Calculated properties

orthorhombic RbGd2Ag3Te5 [Cmcm] by r2SCAN+rVV10 shifted to the HSE06 gap → calculated blueshift of the absorption onset from the bandgap 0.30 eV, absorption threshold for vertical transitions at α = 10 μm⁻¹ 2.37 eV, absorption coefficient at 589 nm from direct transitions 4.6 per μm, theoretical maximum power conversion efficiency of a 0.5 μm thick solar cell from direct absorption 21.6 %
tetragonal Sr2TaVO6 [I4/m] by r2SCAN+U shifted to the HSE06 gap → calculated blueshift of the absorption onset from the bandgap 2.10 eV, absorption threshold for vertical transitions at α = 10 μm⁻¹ 4.27 eV, absorption coefficient at 589 nm from direct transitions 0.00 per μm, theoretical maximum power conversion efficiency of a 0.5 μm thick solar cell from direct absorption 0.4 %
Tl3PmSm2S6 [C2/m] by r2SCAN+rVV10 shifted to the HSE06 gap (remark: 4f levels left out) → calculated blueshift of the absorption onset from the bandgap 0.83 eV, absorption threshold for vertical transitions at α = 10 μm⁻¹ 3.76 eV, absorption coefficient at 589 nm from direct transitions 0.00 per μm, theoretical maximum power conversion efficiency of a 0.5 μm thick solar cell from direct absorption 3.1 %
orthorhombic Ag2O(SeO4) [Pnnm] by r2SCAN shifted to the HSE06 gap → calculated blueshift of the absorption onset from the bandgap 0.02 eV, absorption threshold for vertical transitions at α = 10 μm⁻¹ 1.40 eV, absorption coefficient at 589 nm from direct transitions 6.3 per μm, theoretical maximum power conversion efficiency of a 0.5 μm thick solar cell from direct absorption 32.4 %
orthorhombic CsHoZnTe3 [Cmcm] by r2SCAN+rVV10 shifted to the HSE06 gap (remark: 4f levels left out) → calculated blueshift of the absorption onset from the bandgap 0.18 eV, absorption threshold for vertical transitions at α = 10 μm⁻¹ 2.87 eV, absorption coefficient at 589 nm from direct transitions 0.0086 per μm, theoretical maximum power conversion efficiency of a 0.5 μm thick solar cell from direct absorption 14.9 %
monoclinic PaZrN3 [C2/m] by r2SCAN shifted to the HSE06 gap → calculated blueshift of the absorption onset from the bandgap 0.43 eV, absorption threshold for vertical transitions at α = 10 μm⁻¹ 2.98 eV, absorption coefficient at 589 nm from direct transitions 0.00 per μm, theoretical maximum power conversion efficiency of a 0.5 μm thick solar cell from direct absorption 8.4 %
monoclinic Rb2ZnPH [P2_1/m] by r2SCAN+rVV10 shifted to the HSE06 gap → calculated blueshift of the absorption onset from the bandgap 0.16 eV, absorption threshold for vertical transitions at α = 10 μm⁻¹ 2.76 eV, absorption coefficient at 589 nm from direct transitions 0.00 per μm, theoretical maximum power conversion efficiency of a 0.5 μm thick solar cell from direct absorption 8.2 %
monoclinic HfV3O9 [Cc] by r2SCAN+U shifted to the HSE06 gap → calculated blueshift of the absorption onset from the bandgap 0.26 eV, absorption threshold for vertical transitions at α = 10 μm⁻¹ 2.35 eV, absorption coefficient at 589 nm from direct transitions 1.0 per μm, theoretical maximum power conversion efficiency of a 0.5 μm thick solar cell from direct absorption 18.0 %
monoclinic Ca2NpVO6 [P2_1/c] by r2SCAN shifted to the HSE06 gap → calculated blueshift of the absorption onset from the bandgap 0.22 eV, absorption threshold for vertical transitions at α = 10 μm⁻¹ 2.27 eV, absorption coefficient at 589 nm from direct transitions 0.33 per μm, theoretical maximum power conversion efficiency of a 0.5 μm thick solar cell from direct absorption 17.6 %
monoclinic Ba2Mg2Bi3 [C2/m] by r2SCAN+rVV10 shifted to the HSE06 gap → calculated blueshift of the absorption onset from the bandgap 0.41 eV, absorption threshold for vertical transitions at α = 10 μm⁻¹ 1.35 eV, absorption coefficient at 589 nm from direct transitions 17 per μm, theoretical maximum power conversion efficiency of a 0.5 μm thick solar cell from direct absorption 9.6 %
monoclinic RbCo(SO4)2 [C2/m] by r2SCAN+U shifted to the HSE06 gap → calculated blueshift of the absorption onset from the bandgap 0.09 eV, absorption threshold for vertical transitions at α = 10 μm⁻¹ 2.75 eV, absorption coefficient at 589 nm from direct transitions 0.00 per μm, theoretical maximum power conversion efficiency of a 0.5 μm thick solar cell from direct absorption 10.7 %
monoclinic CsRb2Pb2Br7 [C2/m] by r2SCAN shifted to the HSE06 gap with spin–orbit coupling → calculated blueshift of the absorption onset from the bandgap 0.00 eV, absorption threshold for vertical transitions at α = 10 μm⁻¹ 2.64 eV, absorption coefficient at 589 nm from direct transitions 4.7 per μm, theoretical maximum power conversion efficiency of a 0.5 μm thick solar cell from direct absorption 25.4 %
triclinic RbCoRuF6 [P-1] by r2SCAN+U shifted to the HSE06 gap → calculated blueshift of the absorption onset from the bandgap 0.06 eV, absorption threshold for vertical transitions at α = 10 μm⁻¹ 4.68 eV, absorption coefficient at 589 nm from direct transitions 0.00 per μm, theoretical maximum power conversion efficiency of a 0.5 μm thick solar cell from direct absorption 6.6 %
orthorhombic CuCrTiS4 [Pnma] by r2SCAN shifted to the HSE06 gap → calculated blueshift of the absorption onset from the bandgap 0.13 eV, absorption threshold for vertical transitions at α = 10 μm⁻¹ 1.42 eV, absorption coefficient at 589 nm from direct transitions 43 per μm, theoretical maximum power conversion efficiency of a 0.5 μm thick solar cell from direct absorption 28.8 %
monoclinic RbNa2Np3S8 [Cm] by r2SCAN+rVV10 shifted to the HSE06 gap → calculated blueshift of the absorption onset from the bandgap 0.04 eV, absorption threshold for vertical transitions at α = 10 μm⁻¹ 1.62 eV, absorption coefficient at 589 nm from direct transitions 11 per μm, theoretical maximum power conversion efficiency of a 0.5 μm thick solar cell from direct absorption 32.1 %
trigonal RbLiOsBr6 [P312] by r2SCAN+rVV10 shifted to the HSE06 gap → calculated blueshift of the absorption onset from the bandgap 0.04 eV, absorption threshold for vertical transitions at α = 10 μm⁻¹ 1.47 eV, absorption coefficient at 589 nm from direct transitions 0.12 per μm, theoretical maximum power conversion efficiency of a 0.5 μm thick solar cell from direct absorption 18.8 %
tetragonal Ti3Pt4Bi4 [I-42m] by r2SCAN shifted to the HSE06 gap → calculated blueshift of the absorption onset from the bandgap 0.68 eV, absorption threshold for vertical transitions at α = 10 μm⁻¹ 1.55 eV, absorption coefficient at 589 nm from direct transitions 76 per μm, theoretical maximum power conversion efficiency of a 0.5 μm thick solar cell from direct absorption 13.0 %
NaAgPuSe3 [Cmcm] by r2SCAN+rVV10 shifted to the HSE06 gap → calculated blueshift of the absorption onset from the bandgap 0.31 eV, absorption threshold for vertical transitions at α = 10 μm⁻¹ 1.34 eV, absorption coefficient at 589 nm from direct transitions 26 per μm, theoretical maximum power conversion efficiency of a 0.5 μm thick solar cell from direct absorption 21.9 %
tetragonal CoFeAlS4 [P4_122] by r2SCAN shifted to the HSE06 gap → calculated blueshift of the absorption onset from the bandgap 0.08 eV, absorption threshold for vertical transitions at α = 10 μm⁻¹ 2.23 eV, absorption coefficient at 589 nm from direct transitions 0.00 per μm, theoretical maximum power conversion efficiency of a 0.5 μm thick solar cell from direct absorption 18.3 %
triclinic CaPdVO5 [P-1] by r2SCAN shifted to the HSE06 gap → calculated blueshift of the absorption onset from the bandgap 0.00 eV, absorption threshold for vertical transitions at α = 10 μm⁻¹ 1.09 eV, absorption coefficient at 589 nm from direct transitions 7.9 per μm, theoretical maximum power conversion efficiency of a 0.5 μm thick solar cell from direct absorption 32.2 %
MgMn2O4 [Imma] by r2SCAN+U shifted to the HSE06 gap → calculated blueshift of the absorption onset from the bandgap 0.43 eV, absorption threshold for vertical transitions at α = 10 μm⁻¹ 2.41 eV, absorption coefficient at 589 nm from direct transitions 2.0 per μm, theoretical maximum power conversion efficiency of a 0.5 μm thick solar cell from direct absorption 16.4 %
orthorhombic NaCdSb [Pnma] by r2SCAN+rVV10 shifted to the HSE06 gap → calculated blueshift of the absorption onset from the bandgap 0.28 eV, absorption threshold for vertical transitions at α = 10 μm⁻¹ 1.51 eV, absorption coefficient at 589 nm from direct transitions 18 per μm, theoretical maximum power conversion efficiency of a 0.5 μm thick solar cell from direct absorption 16.7 %
orthorhombic CaAg2GeSe4 [Pmn2_1] by r2SCAN+rVV10 shifted to the HSE06 gap → calculated blueshift of the absorption onset from the bandgap 0.08 eV, absorption threshold for vertical transitions at α = 10 μm⁻¹ 2.70 eV, absorption coefficient at 589 nm from direct transitions 2.4 per μm, theoretical maximum power conversion efficiency of a 0.5 μm thick solar cell from direct absorption 22.6 %
monoclinic Tl3Pm2TbTe6 [C2/m] by r2SCAN+rVV10 shifted to the HSE06 gap (remark: 4f levels left out) → calculated blueshift of the absorption onset from the bandgap 1.30 eV, absorption threshold for vertical transitions at α = 10 μm⁻¹ 2.76 eV, absorption coefficient at 589 nm from direct transitions 0.12 per μm, theoretical maximum power conversion efficiency of a 0.5 μm thick solar cell from direct absorption 5.9 %